Simulation summary

Q: What does PET-OMat-S (machine-learned potential) give for a free-standing 2D crystal of PuCl3 (remark: without LO-TO splitting)?
A: The highest Γ-point phonon frequency is 231 cm^-1.

Task: estimate the r2SCAN meta-GGA result for TaNbO5 in Pm, No. 6 (P = 2.5 GPa).
Answer: lattice parameter a 3.827 angstrom, b 3.845 angstrom, cell length c 6.770 angstrom, density ρ 6.134 g/cm^3, mean NN distance 1.917 angstrom and shortest Nb–neighbor distance in the first coordination shell 1.866 angstrom

Q: What does r2SCAN meta-GGA give for Eu2MgZnAl6 in C222, No. 21 (biaxial ε_∥ = +1.5%, (100) plane) (remark: doubtful)?
A: The DOS near E_F (about ±0.2 eV) is 0.524 states/eV per atom.

Task: estimate the DFT-LDA result for IrSn2 in Fm-3m, No. 225.
Answer: DOS near E_F (about ±0.2 eV) 0.433 states/eV per atom and Fermi-surface average of v_F 7.674 10⁵ m/s

Q: What does PET-OMat-S (machine-learned potential) give for Fe6Al2N in P4/mmm?
A: The incompressibility is 141 GPa.

Task: estimate the DFT-LDA result for LiH3O2 in C2/m, No. 12 (ε_biax = +1.5% in the (001) plane, all other strains zero) (remark: doubtful).
Answer: m_h* (harmonic average over directions) 2.901 m_e

Task: estimate the MACE-MPA-0 (machine-learned potential) result for Ba3Ga4Ge2 in C2/m, No. 12 (biaxial ε_∥ = -1.5%, (001) plane).
Answer: energy relative to the unstrained structure 3.422 meV atom⁻¹ and average in-plane stress (tensile positive) -1.337 GPa

Task: estimate the WC result for Zr3AlC in Pm-3m (remark: doubtful: it includes the strain energy of another functional's geometry).
Answer: formation energy from the elements -0.57 eV/atom

Task: estimate the DFT-LDA result for Cs2NaP in P63/mmc, No. 194 (remark: doubtful: it relaxed to a cell whose proportions differ from the given one's by over 8%; without LO-TO splitting).
Answer: highest Γ-point phonon frequency 182 cm^-1

Task: estimate the M05-2X result for Na2AuGaF6 in C2/m, No. 12.
Answer: calculated direct gap E_g,dir 8.383 eV

Task: estimate the optB88-vdW result for AgCdSeF in P4/nmm, No. 129 (same cell size and shape as AgPbSeF).
Answer: calculated electronic band gap 0.00 eV

Task: estimate the r2SCAN meta-GGA result for Rh2Pt2Cu3 in C2/m, No. 12 (same cell size and shape as Co2Pt2Cu3).
Answer: mean NN distance 2.548 angstrom and average distance from the Rh site to its 12 nearest neighbors 2.629 angstrom

Task: estimate the HSE06 hybrid DFT result for MgGaF5 in P-1.
Answer: calculated direct gap E_g,dir 7.073 eV

Task: estimate the PET-OMat-S (machine-learned potential) result for Ir2NiCuAl6 in Amm2, No. 38 (P = 5 GPa).
Answer: volume per atom 13.4 Å³ per atom

Task: estimate the GW (G0W0@HSE06) result for Ba3ZnSe4 in R-3c (-0.8% uniaxial strain along [0001]).
Answer: calculated direct gap E_g,dir 3.179 eV and median of the energy distribution of optical transitions 6.981 eV

Task: estimate the HSE06+D3 result for C22F14 in P21/c, No. 14 (biaxial ε_∥ = -3%, (010) plane).
Answer: maximum first-shell F–neighbour separation r_max 1.338 angstrom and out-of-plane strain normal to (010) 5.339 %

Task: estimate the r2SCAN meta-GGA result for RbInBiH in R3m, No. 160.
Answer: incompressibility 21 GPa

Task: estimate the DFT (PBEsol) result for Pt3CuNiAl3 in I4mm, No. 107 (biaxial ε_∥ = -2%, (100) plane).
Answer: volume per atom 13.6 Å³ per atom

Q: What does HSE06 hybrid DFT give for stannite Cu2HgSnSe4 in I-42m, No. 121?
A: The calculated direct gap E_g,dir is 0.321 eV.
When Cu2HgSnSe4 (I-42m) is measured, the band gap is 0.17 eV (stannite, 300 K, direct).

Task: estimate the DFT (PBEsol) result for ordered Si0.5Ge0.375Sn0.125 in Pmm2, No. 25 (biaxial ε_∥ = +3%, (010) plane) (remark: without LO-TO splitting).
Answer: highest Γ-point phonon frequency 386 cm^-1

Q: What does r2SCAN meta-GGA give for Fe2Co in P-3m1, No. 164 (biaxial ε_∥ = +1.2%, (0001) plane)?
A: The net magnetic moment μ is 2.46 Bohr magnetons per atom.

Task: estimate the PET-OMat-S (machine-learned potential) result for Pd3AgCu4In4 in P3m1, No. 156 (remark: without LO-TO splitting).
Answer: highest Γ-point phonon frequency 177 cm^-1

Q: What does PET-OMAD-S (machine-learned potential) give for PdCl2 in Pa-3 (remark: doubtful: the cell is unstable against strain in DFT)?
A: The G_Hill is 19.77 GPa, the Hill Young's modulus E_H is 55.17 GPa, the elastic modulus C11 is 112.7 GPa, the elastic modulus C12 is 75.62 GPa, the elastic modulus C44 is 20.64 GPa and the VRH Poisson's ratio is 0.396.

Q: What does GW (G0W0@PBE) give for a free-standing 2D crystal of SnInBiTe4?
A: The calculated direct gap E_g,dir is 1.014 eV.